r²SCAN run on Ag3Mn (Pm-3m) finished: largest atomic moment = 4.41 μB, magnetisation = 0.00 T, size of the spin polarisation at Fermi level = 0.00 %, lead of parallel spins over the best other order = -53 meV per magnetic atom